transition-state theory on optB88-vdW//r2SCAN+rVV10 run on bare Cu(110), reaction HfCl4 → HfCl3* + Cl* at a full inhibitor layer of aniline (bound by aniline → C6H6N* + ½ H2; 3.7 per nm²), 1.08 nm² cell, gas at 10 Pa (remark: not checked against measurements; from a constrained structure, not a true saddle; the inhibitors move aside, over an unknown barrier; with estimated vibrations) finished: Arrhenius activation energy referenced to the adsorbed state at 250 °C = 1.01 eV, log10 k_fwd (k_fwd in s⁻¹, adsorbed reactant) at 250 °C = 3.4, lg(k_rev/s⁻¹), T = 250 °C = 4.1, log10 of forward reaction events per site per second at 250 °C, disregarding the reverse reaction = -4.0
transition-state theory on r2SCAN+rVV10 run on pristine TiN(100), reaction [C11H19O2]* + Ru(EtCp)2 → EtCp* + [C11H19O2]Ru(EtCp)* (Ru(EtCp)2 = bis(ethylcyclopentadienyl)ruthenium) at a full inhibitor layer of 2,2,6,6-tetramethyl-3,5-heptanedione (enol) (bound by Hthd → C11H19O2* + ½ H2; 1.7 per nm²), 10 Pa gas pressure, 1.78 nm² cell (remark: not checked against measurements; from a constrained structure, not a true saddle; its electronic state is in doubt; with estimated vibrations) finished: Arrhenius activation energy referenced to the adsorbed state at 250 °C = 6.17 eV, log10 of the prefactor of the reaction from the adsorbed state in s⁻¹ at 250 °C = 13.5, log10 k_fwd (k_fwd in s⁻¹, adsorbed reactant) at 250 °C = -46.0, log10 of the reactive sticking coefficient at 250 °C = -58.4
transition-state theory on r2SCAN+rVV10 run on clean (0001) surface of ruthenium, reaction Ru(tmm)(CO)3 → Ru(tmm)(CO)2* + CO* (Ru(tmm)(CO)3 = tricarbonyl(trimethylenemethane)ruthenium) at a full inhibitor layer of phenol (bound by phenol → C6H5O* + ½ H2; 2.5 per nm²), 10 Pa gas pressure, 1.57 nm² cell (remark: not checked against measurements; from a constrained structure, not a true saddle; the inhibitors move aside, over an unknown barrier; the top may be a constrained point on the way into the layer; with estimated vibrations) finished: Arrhenius activation energy referenced to the adsorbed state at 250 °C = 1.50 eV, log10 of the prefactor of the reaction from the adsorbed state in s⁻¹ at 250 °C = 12.1, log10 k_fwd (k_fwd in s⁻¹, adsorbed reactant) at 250 °C = -2.4, lg(k_rev/s⁻¹), T = 250 °C = -0.8, log10 of forward reaction events per site per second at 250 °C, disregarding the reverse reaction = -10.8
transition-state theory on r2SCAN+rVV10 run on a-HfO2 with a surface OH coverage of 6.7 per nm², reaction [C8H17O3P]H* + Hf(NMe2)4 → [C8H17O3P]Hf(NMe2)3* + HNMe2 (Hf(NMe2)4 = tetrakis(dimethylamido)hafnium) at a full inhibitor layer of octylphosphonic acid (bound by OctPO3H2 + OH* → PC8H17O3* + H* + H2O; 5.0 per nm²), 10 Pa gas pressure, 1.19 nm² cell (remark: not checked against measurements; from a constrained structure, not a true saddle; one patch of a glass that a learned potential made; the reference layer relaxed to a lower form; with estimated vibrations) finished: Arrhenius activation energy referenced to the adsorbed state at 250 °C = 7.11 eV, log10 of the prefactor of the reaction from the adsorbed state in s⁻¹ at 250 °C = 7.5, log10 k_fwd (k_fwd in s⁻¹, adsorbed reactant) at 250 °C = -61.0, log10 of the reactive sticking coefficient at 250 °C = -75.5
transition-state theory on r2SCAN+rVV10 run on clean (110) surface of tungsten, reaction Hf(NMe2)4 → C8H23HfN4* + H* (by C-H scission; Hf(NMe2)4 = tetrakis(dimethylamido)hafnium) at a full inhibitor layer of pentanenitrile (bound by BuCN → C5H8N* + ½ H2; 2.7 per nm²), less one molecule per cell,, 10 Pa gas pressure, 1.48 nm² cell (remark: not checked against measurements; an unconfirmed saddle; with estimated vibrations) finished: Arrhenius activation energy referenced to the adsorbed state at 250 °C = 0.33 eV, log10 of the prefactor of the reaction from the adsorbed state in s⁻¹ at 250 °C = 8.5, log10 k_fwd (k_fwd in s⁻¹, adsorbed reactant) at 250 °C = 5.3, log10 of the reactive sticking coefficient at 250 °C = -4.7
transition-state theory on optB88-vdW//r2SCAN+rVV10 run on a-MoO3 with 4.1 OH/nm² (Mo native oxide model), reaction C4H10O3P* + H2O → BuPO3H2 + OH* at a full inhibitor layer of butylphosphonic acid (bound by BuPO3H2 + OH* → PC4H10O3* + H2O; 3.4 per nm²), 10 Pa gas pressure, 1.46 nm² cell (remark: r2SCAN+rVV10 missed its lab check on layers' densities and losses; from a constrained structure, not a true saddle; one patch of a glass that a learned potential made; with estimated vibrations) finished: Arrhenius activation energy referenced to the adsorbed state at 250 °C = 1.33 eV, log10 k_fwd (k_fwd in s⁻¹, adsorbed reactant) at 250 °C = 1.3, log10 of the reactive sticking coefficient at 250 °C = -10.6
transition-state theory on rev-vdW-DF2//r2SCAN+rVV10 run on methylated amorphous SiO2 (a model of SiOCH), with 2.8 Si-CH3 and 1.4 OH per nm², carrying the product of O-H* + Mo(NMe2)4 → O-Mo(NMe2)3* + HNMe2, reaction Mo(NMe2)3* + H2 → MoH(NMe2)2* + HNMe2, 10 Pa gas pressure, 1.45 nm² cell (remark: not checked against measurements; a bond of the adsorbed molecule is much longer than in the gas; one patch of a glass that a learned potential made; the reference surface isn't in its lowest form; the reference surface relaxed to a lower form; the slab may have a lower form) finished: Arrhenius activation energy referenced to the adsorbed state at 250 °C = 1.18 eV, log10 k_fwd (k_fwd in s⁻¹, adsorbed reactant) at 250 °C = 1.5